[PBEsol] NbMo₂C₂ (0 0 1) surface (space group Cmcm): surface energy = 2.4 J/m²
[r²SCAN+rVV10] Ge₄SiS₆ (1 0 0) surface (space group Cc): surface energy = 0.1 J/m²